We ran PBEsol + non-self-consistent spin-orbit coupling on rescaled r2SCAN geometries on a freestanding (111) thin film (t = 0.47 nm) of Ag in Fm$\bar{3}$m (2-atomic-layer film with current flowing along [1$\bar{2}$1] at 300 K) (remark: not checked against measurements) and found that its ballistic electrical conductance per unit transverse length is 5.74 G₀/nm, its G$_{ballistic}$/A is 0.950 ×10¹⁵ S/m², its specific ballistic conductance (G/A) divided by its bulk value is 1.07 and its CRTA conductivity divided by the bulk value at identical τ is 1.05. We ran harmonic transition-state theory on rev-vdW-DF2 on ring cleavage of surface-bound cyclo[CCCH$_2$CH$_2$CH(O)CCHCH$_2$] to give the open-chain species CCHCH$_2$CCCH$_2$CH$_2$CHO* on Ir(211) (remark: this method missed its lab check on barriers) and found that its log10 of the rate constant of the forward reaction in s⁻¹ at 200 °C is 4.8, its log10 of the rate constant of the forward reaction in s⁻¹ at 300 °C is 6.4, its log10 of the rate constant of the forward reaction in s⁻¹ at 400 °C is 7.5 and its lg(k$_{rev}$/s⁻¹) at 300 °C is 0.0. When oxygen interstitial (O_i) in amorphous InGaZnO$_4$ (at a site where it rests at charge 0 as a peroxide ion, with O bonded to Ga at 1.94 Å, Ga at 2.32 Å, and O bonded to Ga at 1.89 Å, Zn at 2.27 Å, Zn at 2.36 Å) is calculated with HSE06 hybrid DFT (remark: a learned potential made the glass; not checked against measurements, and a related check on crystals missed; the RPA puts such levels lower in energy; one site in one model), the (0/-2) defect level below the bottom of the conduction band is 1.12 eV. When a P atom (in PH2; bonded to 2 H, and to 3 Ru of the surface) of reacted PH3 (split into PH2 (on Ru) and H (on Ru)) on Ru(0001), with a quarter layer of O in hcp hollows (2×2) (coverage 0.99 per nm²) is calculated with RPBE ΔSCF on r2SCAN+rVV10 geometries (remark: not checked against measurements; other products may be lower), the P 2p3/2 CLS relative to P coordinated to 3 H in an isolated PH$_3$ molecule, with the pre-adsorption surface work function added is -2.46 eV. We ran ωB97M-V//ωB97X-D3(BJ) on the gas-phase dissociation Al(MeCp)Me → AlMe + MeCp (remark: not checked against measurements) and found that its BDE(0 K) is 1.84 eV. When the etch step (*O)3Si(CH3) + HF(g) → (*O)2SiF(CH3) + *OH (HF breaking the Si-O back bond) on amorphous SiO2 with 4.1 Si-CH3 per nm² (at the Si that starts bonded to O at 1.61, O at 1.64, O at 1.66 and C at 1.84 Å, whose 1.66 Å bond breaks, 1.45 nm² cell) is calculated with HSE06-D3(BJ)//r2SCAN+rVV10 with a CCSD(T) cluster correction (remark: not checked against measurements; one patch of a glass that a learned potential made; one site of one small amorphous model), the energy of adsorption before reaction (negative = favourable) is -0.37 eV. We ran r2SCAN+rVV10 on P42/nmc tetragonal ZrO$_2$, Sr on 3.12% of cation sites, compensating O vacancies on 1.56% of O sites (ε$_{xx}$ = ε$_{yy}$ = -2% referred to the polar phase's (001) plane, this phase's own lowest-energy orientation, one SQS realization, Zr$_{31}$SrO$_{63}$) (remark: this method missed its lab check) and found that its ε$_r$^S (static, mean) is 47.7, its static dielectric constant ε$_{33}$ along the film normal (fixed strain, 4-fold axis along the normal) is 21.5, its smallest principal static relative permittivity, strain-clamped is 21.4, its intermediate principal component of the static permittivity tensor (clamped) is 53.7 and its largest principal static dielectric constant at fixed strain is 68.0. When anatase TiO2 with 2 La for Ti and 1 O vacancy in 12 formula units (lowest arrangement found, stress-free, space group P1, the ideal anatase cell's axes a ≤ b) is calculated with PBEsol on r2SCAN+rVV10 geometries (remark: not checked against measurements; the anatase cell is partly reconstructed), the mean Born dynamical charge of lanthanum in the a direction is 4.79 e, the mean lanthanum dynamical effective charge along the b axis is 4.48 e, the site-averaged BEC of La along c is 4.56 e, the mean Born dynamical charge of titanium in the a direction is 5.31 e, the mean titanium dynamical effective charge along the b axis is 5.54 e and the site-averaged BEC of Ti along c is 4.97 e. When gaseous ZnH(NH2)⁻ (doublet, anion of: amidohydridozinc) is calculated with ωB97X-D3(BJ) (remark: more diffuse functions might bind the anion more; the ion is at best metastable), the Hirshfeld charge on Zn is -0.27 e, the Hirshfeld charge of the lone H atom attached to the central Zn atom is -0.26 e, the total Hirshfeld charge of the coordinated NH2 group is -0.47 e, the Hirshfeld N$_α$ − N$_β$ for the Zn atom is 0.81, the net Hirshfeld spin population at the lone H ligand of the central Zn is 0.07 and the Hirshfeld spin population ρ$_s$(amido) is 0.12. We ran harmonic transition-state theory on RPBE//rev-vdW-DF2 on AlI* → Al* + I* on CoAl(110) (Al/Co termination) (remark: an earlier saddle may be higher) and found that its log10 of the rate constant of the forward reaction in s⁻¹ at 200 °C is 3.8, its log10 of the rate constant of the forward reaction in s⁻¹ at 300 °C is 5.3, its log10 of the rate constant of the forward reaction in s⁻¹ at 400 °C is 6.4, its common logarithm of the rate constant of the back reaction in s⁻¹ per site, at 300 °C and unit coverages is 7.7 and its log10 of the fraction of gas-phase collisions with the surface that lead to reaction at 300 °C is 0.0. When the gas-phase dissociation MoCl5(OMe2)⁻ → MoCl4(OMe2)⁻ + Cl is calculated with ωB97M-V//ωB97X-D3(BJ) (remark: not checked against measurements; far from the other functionals), the dissociation energy at 0 K is 2.93 eV. We ran r2SCAN ΔSCF on a Ga atom (neighbours O at 1.84, 1.85 and 1.85 Å; H at 1.54 Å; nearest metal Zn at 2.90 Å; 1.54 Å from the defect) at an O vacancy holding one H (charge -1; as H on metal; the missing O was bonded to 1 In and 2 Ga; nearest metals Ga at 1.5 Å, In at 1.6 Å, Ga at 2.3 Å, Ga at 3.3 Å and Zn at 3.6 Å) in In-Ga-Zn oxide (amorphous, 1:4:1 metal atomic ratio) (remark: not checked against measurements; a learned potential made the glass; metals trap two of the electrons, and in HSE06 such forms are almost never as stable as charge +1; without the cell's charged background, about 0.2 eV higher per unit of positive charge) and found that its E$_B$(Ga 2p) − ⟨E$_B$(Ga 2p, defect-free film)⟩ is -0.35 eV. When the reaction O-H* + HfCl4 → O-HfCl3* + HCl at a full inhibitor layer of CF3COOH (bound by CF3COOH + OH* → C2O2F3* + H2O; 4.2 per nm²), less one molecule per cell, on a-HfO$_2$ (6.7 OH/nm²) (1.19 nm² of surface per supercell) is calculated with optB88-vdW//r2SCAN+rVV10 (remark: not checked against measurements; from a constrained structure, not a true saddle; one patch of a glass that a learned potential made; the products lie above the transition state), the transition-state energy relative to the separated reactants is -0.16 eV and the transition-state destabilization by the inhibitor (positive if raised), inhibited minus uninhibited surface at their respective best sites is 1.33 eV. We ran r2SCAN + Landauer transport on interstitial B at the (113) twin boundary in C54 TiSi2 (2.79 solute atoms per nm², with a the shortest axis and c the longest) (remark: this method missed its lab check on pure metals' clean boundaries; may not be converged) and found that its excess specific resistance relative to the clean boundary is 0.010 fΩ m², its specific resistance is 1.68 fΩ m², its average electron reflection coefficient is 50.2 % and its Landauer conductance divided by cross-sectional area is 0.2987 ×10¹⁵ S/m². We ran harmonic transition-state theory on RPBE//rev-vdW-DF2 on CHCHC(a) → CHC(a) + CH(a) on the molybdenum (110) surface and found that its log10 of the rate constant of the forward reaction in s⁻¹ at 200 °C is 9.2, its log10 of the rate constant of the forward reaction in s⁻¹ at 300 °C is 9.8, its log10 of the rate constant of the forward reaction in s⁻¹ at 400 °C is 10.3 and its common logarithm of the rate constant of the back reaction in s⁻¹ per site, at 300 °C and unit coverages is 1.0. When the etch reaction MgCl2(s) + TMEDA(g) → MgCl2(TMEDA)(g) (TMEDA = tetramethylethylenediamine) of bulk MgCl2 in R-3m is calculated with HSE06-D3(BJ)//r2SCAN+rVV10 (remark: only r2SCAN+rVV10 has a lab check's verdict), the overall reaction energy per atom removed is 0.41 eV.